Computed values

Calculations on Zr3CoSi3 (zirconium cobalt silicide) [Cmcm, orthorhombic] with DFT-r2SCAN yield a resistivity at 300 K of a square wire 8 nm wide in r2SCAN of 26.2 μΩ cm.